Calculations on rhombohedral LiPbCl$_3$ [R3c, #161] with r2SCAN+rVV10 yield a density of 4.49 g/cm³, an energy above the lowest-energy combination of other phases of 36 meV per atom and a crystal binding energy relative to isolated atoms of 3.42 eV per atom. Calculations on orthorhombic La$_3$NiGe$_2$ [Pnma, #62] with r²SCAN yield a theoretical band gap of 0.00 eV. Calculations on cubic MnCu$_4$Sn [F-43m, #216] with r²SCAN yield an average volume per atom of 13.8 A^3/atom. Calculations on monoclinic Ga$_2$Se$_5$ [C2, #5] with vdW-DF3-opt2 yield a theoretical E$_g$^dir of 1.36 eV. Calculations on a (104)-oriented surface of tetragonal Sc$_4$PdZn$_3$ [P4/mmm, #123] with r²SCAN yield a surface formation energy of 1.41 J m⁻². Calculations on MnAu [P4/mmm] with r²SCAN yield an elastic shear modulus of 38 GPa and an E of 104 GPa. Calculations on YCo2Ge2 [I4/mmm] (no spin) with r²SCAN yield an average volume per atom of 15.5 A^3/atom. Calculations on a (10-2)-oriented surface of Magnéli phase V$_5$O$_9$ with r²SCAN yield a surface formation energy of 0.93 J m⁻². Calculations on hexagonal Hf$_5$CuSn$_3$ [P6$_3$/mcm, #193] with PBEsol yield a net spin moment of 0.00 μB/atom. With derived from diffusion Monte Carlo on cohesion (with LDA's fixed nodes) and from the RPA on formation and cohesion (on r2SCAN's orbitals), we obtain for orthorhombic LiClO$_4$ [Pnma, #62] a cohesive energy missed by the RPA of 0.22 eV per atom. With r²SCAN, we obtain for tetragonal HfSiS [P4/nmm, #129] a density of 7.96 g/cm³, an energy above the lowest-energy combination of other phases of -79 meV per atom and a density of states at the Fermi level of 0.12 per eV per atom. With r²SCAN, we obtain for cubic MnRh [Pm-3m, #221] (remark: the magnetic order is undecided) a maximum local magnetic moment of 3.90 Bohr magnetons, a net magnetization of 0.00 T, a magnitude of the spin polarisation P at the Fermi energy of 0.00 % and an energetic preference for ferromagnetism over the lowest-lying alternative ordering of -1 meV per magnetic atom. When MnRh (tetragonal CuAu (L1_0) type, P4/mmm) is measured, the ordered moment is 2.3 μB (for Mn, 77 K, neutron diffraction). With r²SCAN, we obtain for tetragonal Mg$_3$In$_5$ [I4/mmm, #139] a density of 5.71 g/cm³, an energy above the lowest-energy combination of other phases of 17 meV per atom, a crystal binding energy relative to isolated atoms of 2.24 eV per atom and a density of states at the Fermi level of 0.36 per eV per atom. With r2SCAN+rVV10, we obtain for monoclinic As$_4$S$_4$ [C2/c, #15] a net spin moment of 0.00 μB/atom. With HSE06, we obtain for LuV2O6 [C2/m] a net spin moment of 0.00 μB/atom. Calculations on monoclinic Mg$_5$VO$_6$ [P2/m, #10] (bands: r2scan, kelvin: 600) with r2SCAN+DMFT on the frontier bands at 600 K, paramagnetic yield an E$_g$ (paramagnetic, frontier-band DMFT) of 5.38 eV and a persistent local magnetic moment (frontier-band DMFT) of 3 Bohr magnetons.